Simulation summary

compound  space group  system  functional  calculated lowest direct bandgap [eV]
GeBi2STe3  -  sheet, +1.5% uniaxial strain in its plane, at right angles to a shortest lattice vector  LAK  0.652
Cs3As  Fm-3m  -  r²SCAN  1.479